HfZrO$_{4}$ (P$\bar{4}$m2, no. 115), Ti-on-Zr substitution ($\mathrm{Ti_{Zr}}$), 1 in 4
functional: PET-OMat-S (machine-learned potential)
substitution energy: 1.53 eV